Simulation summary

Calculations on the (100) surface of GeSc2Te4 in I-4m2 (14.6 Å film) with PBE yield a VBM depth below vacuum of 4.72 eV.

Calculations on the (11-20) surface of KMgNiO6I in P312 (10.4 Å film) with r²SCAN yield a surface formation energy of 0.96 J/m^2.

Calculations on Si substituting for Ge (site 2 of 2) in Ge3N4 in P31c (1 in 12) with PBEsol yield a ΔE_sub of -2.37 eV.

Calculations on the ZrMnAuIn (110) surface in P4mm (9.8 Å thick) with PBE yield an average DOS within approximately ±0.2 eV of the Fermi level of 0.750 states/eV per atom, a spin polarisation in the vicinity of the Fermi level of -32.49 % and a largest on-site spin moment of 3.557 μ_B.

Calculations on ordered AlP0.5Sb0.5 in Cm with revPBE (remark: doubtful: it includes the strain energy of another functional's geometry) yield a formation energy from the elements of -0.36 eV/atom.

With PBE, we obtain for a neutral Ti vacancy (site 2 of 3) in titanium orthosilicate in P2 (supercell of 36 atoms) an average outward displacement of the defect's nearest neighbors of -0.199 Å and a maximum host-atom displacement Δr_max of 1.060 Å.

With r2SCAN+D3(BJ), we obtain for a neutral S-on-W antisite in WMoS4 in P-3m1 (48-atom cell, from the pure elements) a defect formation enthalpy ΔH_f of 6.14 eV.

With WC, we obtain for a neutral Li vacancy in Li2CdPd in Fm-3m (vs. pure elements, 32 atoms/cell) (remark: doubtful: it includes the strain energy of another functional's geometry) a defect formation enthalpy ΔH_f of 1.13 eV.

With PBE, we obtain for a neutral Te vacancy (site 2 of 3) in a sheet of Hf3SSe2Te3 (27-atom cell) (remark: doubtful) an average DOS within approximately ±0.4 eV of the Fermi level of 0.340 states/eV per atom.

With PBEsol, we obtain for the (11-20) surface of B2NP in R3m (7.2 Å film) an electron affinity (EA) of 4.93 eV.

Calculations on the In3PSb2 (010) surface in Imm2 (13.4 Å thick) with PBEsol yield an average distance from each atom to its closest neighbor of 2.642 Å, an extent of the slab's atomic coordinates along the surface normal of 11.70 Å and a closest atom–atom distance of 2.527 Å.

With PBE, we obtain for a N-for-O substitution in alpha-cristobalite germania (on 1 of 16 sublattice sites) (remark: doubtful) a computed largest E_g near the Fermi energy of 1.427 eV. When undoped GeO2 (rutile, P42/mnm) is measured, the band gap is 4.68 eV.

With PBE, we obtain for a P-for-Sn substitution (next to 4 Si) in Si3GeSn2 in P3m1 (25% P-doped) an a-axis length of 4.136 Å, a cell length c of 9.848 Å, a mean distance between the dopant and its 4 nearest neighbours of 2.390 Å and an atomic volume change ΔΩ/Ω_0 of -6.048 %.

With PBE+D3(BJ), we obtain for Pt3SSe5 in Cm an a-axis length of 11.57 Å, a cell length b of 3.739 Å, a cell length c of 8.076 Å, a calculated density of 9.632 g/cc, an average distance from each atom to its closest neighbor of 2.486 Å and a cell angle beta (conventional cell) of 92.70 deg.

With SevenNet-l3i5+D3(BJ) (machine-learned potential), we obtain for N substituting for C (site 2 of 2) in 4H-SiC in P63mc (1 in 16) a ΔE_sub of -1.09 eV.

With EAM (force field), we obtain for the Ta2Mo (001) surface in Fmmm (13.6 Å thick) a surface formation energy of 2.13 J/m^2.